Simulation summary

The point defect Ir_Y in YAG (yttrium aluminium garnet) (Ia-3d, No. 230) was studied in DD-RSH-CAM (remark: spin-orbit coupling matters here, and is left out; less sure for a partly filled d or f shell; the host's gap may be too wide), where its (−1/−2) double acceptor level above the valence band equals 5.35 eV and its (−1/−2) double acceptor level below the conduction band equals 2.72 eV. Within r2SCAN, the point defect Zr_Ta in tantalum heminitride (P-31m, No. 162) (rich limits set by the pure elements or spontaneous vacancies, ignoring other compounds) (remark: not checked against measurements) is found to have a Zr impurity formation energy in the Ta-rich limit, referenced to bulk Zr of -0.62 eV and a Zr impurity formation energy in the N-rich limit, referenced to bulk Zr of -2.16 eV. the reaction Ir(acac)(CO)2* → Ir(CO)2* + acac* on Ir(111) precovered with 5.0 O per nm² (1.61 nm² cell, acac: acetylacetonate) was studied in harmonic transition-state theory on optB88-vdW//rev-vdW-DF2 (remark: the same calculation in rev-vdW-DF2 missed its lab check on clean surfaces' barriers; only an estimate, as no saddle converged; may be too fast, as any rise to the separated fragments isn't counted), where its log10 k_fwd (s⁻¹) at 200 °C equals 2.5, its log10 k_fwd (s⁻¹) at 300 °C equals 4.4, its log10 k_fwd (s⁻¹) at 400 °C equals 5.8 and its log10 of the reactive uptake coefficient at 300 °C, excluding site blocking by the layer equals 0.0. Within rev-vdW-DF2, the bond-breaking step HCHO* → CH2* + O* on oxygen-precovered molybdenum (110), 10.7 O nm⁻² (1.12 nm² cell) (remark: this method missed its lab check on clean surfaces' barriers; the layer has a lower arrangement that the search missed) is found to have an activation barrier relative to the adsorbed reactant of 0.87 eV and a change in apparent activation energy relative to the clean surface, both measured from the gas phase of 0.83 eV. The band of the antisymmetric deformation of CH3 bonded to Si (6 modes per cell) at the reacting site before the step O-SiMe3* + WF6 → O-WF5* + SiMe3F (earlier: SiMe3(NMe2) binds at O-H and loses NMe2 as HNMe2) on alpha-cristobalite SiO2 (101) surface carrying 4.9 × 10¹⁴ single silanols/cm² (1.6 nm² cell) was studied in rev-vdW-DF2 (remark: not checked against measurements), where its integrated IR absorption intensity per cell, polarised along the surface normal equals 9.5 km/mol. Within optB88-vdW//rev-vdW-DF2, SiHI2* on Co/Si-terminated CoSi(100) precovered with 3.4 CH2CHCH2/nm² (1.17 nm² cell) (remark: the same calculation in rev-vdW-DF2 missed its lab check on clean surfaces; the layer rearranges into a higher form than its reference, and a lower one may exist) is found to have a formation energy referenced to gas-phase HI, SiH4 and H2 of -2.80 eV and a ΔE_ads relative to the clean surface (positive = weaker adsorption) of 0.86 eV. Within rev-vdW-DF2, SiHI2(ads) on TaSi2(10-12) (Si-term., 7.9 CH3O/nm² preadsorbed) (1.53 nm² cell) (remark: the surface itself rearranges; the layer rearranges into a lower form than its reference; the search may have missed a lower arrangement of the layer; may include a further rebuilding of the surface) is found to have a q_Bader(ads) of -0.62 e, an adsorption-induced work function change of 0.93 eV and a highest harmonic wavenumber of the adsorbate of 2139 cm⁻¹. the gas-phase dissociative ionization e⁻ + W(CO)5(thf) → W(CO)5⁺ + THF + 2 e⁻ (thf: tetrahydrofuran) was studied in ωB97M-V//ωB97X-D3(BJ) (remark: not checked against measurements; far from the other functionals), where its E_th (thermochemical, 0 K) equals 9.17 eV. An ordered alloy with Te on 1 of 8 N sites in AlN (P63mc) (wurtzite structure, neutral Al8N7Te cell of symmetry P3m1, in tension along [0001], other stresses relaxed) was studied in r2SCAN (remark: the structure may change to another form before the highest stress), where its lateral strain normal to both the tensile axis and [2-1-10] at 19.6% elongation equals -1.6 %, its lateral strain normal to both the tensile axis and [2-1-10] at 20% elongation equals -1.6 %, its lateral strain normal to both the tensile axis and [2-1-10] at 20.6% elongation equals -1.6 %, its lateral strain normal to both the tensile axis and [2-1-10] at 21.2% elongation equals -1.6 % and its lateral strain normal to both the tensile axis and [2-1-10] at 22.5% elongation equals -1.6 %. the gas-phase reaction Ru(cyclo[CHCHCHCHN])(EtCp) + SiH(OSiH3)3 → RuH(cyclo[CHCHCHCHN]) + Si(OSiH3)3(cyclo[C(CH2CH3)CHCHCHCH]) (second reactant: a molecular model of a hydride; surface modeled: silica) was studied in PBE0-D3(BJ)//ωB97X-D3(BJ) (remark: not checked against measurements), where its enthalpy change at 298 K from the separated reactants to the singlet activated complex of step 1 of 2 equals 78.1 kJ mol⁻¹. The (F_O–Hf_Al) defect complex in sapphire (aluminum(III) oxide) (charge 0, atom: F with 2 Al at 1.82 to 1.86 Å, 1 Hf at 2.17 Å and 1 O at 2.31 Å, part of the defect) was studied in PBEsol ΔSCF on r²SCAN geometries (remark: such values missed their lab check, which had only other elements), where its F 1s binding energy minus that of fluorine substituting for oxygen in charge state +1 equals -1.24 eV. a parallel bilayer of CdI2-type ZnBr2 on PtSe2 midway between AbC AbC and AbC BcA stacking (sites lettered from the bottom, anions in capitals, strained to a common lattice) was studied in r²SCAN+rVV10 (remark: not checked against measurements), where its stacking energy relative to AbC AbC equals 11.24 meV per unit cell, its perpendicular distance between facing atomic planes of neighbouring layers equals 3.352 angstrom and its Δφ (electrostatic potential in vacuum, above minus below) equals 161.1 mV. Within r²SCAN with half a core hole, an O atom (of a hydroxyl; neighbours Zn at 1.99 Å (which has 4 O), In at 2.12 Å (6 O), In at 2.55 Å (6 O); H at 0.985 Å; 0.98 Å from the defect) at interstitial H (charge +1; as a hydroxyl; nearest metals Zn at 2.5 Å, Zn at 2.7 Å, Ga at 2.8 Å, In at 2.8 Å and In at 2.9 Å) in amorphous In-Ga-Zn oxide (In:Ga:Zn = 2:2:1) (1 eV broadening, energy scale calibrated to ZnO's measured peak) (remark: such values missed their lab check; a learned potential made the glass) is found to have an O K-edge onset energy (σ = 0.25 Mb) of 533.34 eV, an absorption-weighted mean photon energy ⟨E⟩ at the O K edge from 528 to 548 eV of 540.02 eV, a location of the 1st of 3 maxima in the O K-edge absorption cross-section of 535.3 eV, an E_peak (O K-edge XAS, 2nd of 3 peaks) of 538.6 eV and an E_peak (O K-edge absorption, peak 3 of 3) of 540.6 eV. An O atom (bonded to 1 Ga and 3 Zn at 1.84 to 2.13 Å) in amorphous Ga-Zn mixed oxide with a molar Ga-to-Zn ratio of 1:1 (defect-free, quenched sample 6) was studied in HSE06 on r²SCAN geometries (remark: such values missed their lab check; a learned potential made the glass), where its nuclear quadrupole coupling constant C_Q of ¹⁷O equals -3.23 MHz. Within r²SCAN+rVV10//rev-vdW-DF2, the elementary step WOCl4* → WCl4* + O* on the Si termination of tetragonal WSi2(112) at 7.2 nm⁻² H precoverage (1.24 nm² cell) (remark: the same calculation in rev-vdW-DF2 missed its lab check on clean surfaces' barriers; the layer rearranges into a higher form than its reference, and a lower one may exist; DFT didn't follow the whole path) is found to have an activation barrier relative to the adsorbed reactant of 1.29 eV. an extra O atom in amorphous Ti42Si8N50 (in one cell, at the highest saddle of the easiest endless path, with nearby atoms Si 1.72, Ti 2.15, Ti 2.19, Ti 2.71 Å away, without zero-point energy) was studied in RPBE on rescaled r²SCAN geometries (remark: not checked against measurements; the glass itself settled at a site, which makes this unsure; a saddle's energy may be too low, if the glass itself settled; a most stable site has a host atom moved to another place, and a lower one may have been missed; for H in metallic glasses such barriers are mostly above the measured ones; a learned potential made the glass), where its activation barrier for diffusion equals 3.60 eV.